First-principles data

| crystal | space group | functional | Cr quadrupolar coupling magnitude [MHz] | highest-frequency Cr NQR line [MHz] |
|---|---|---|---|---|
| La2CrB10 | Pbam | DFT-r2SCAN | 14.9 | 7.48 |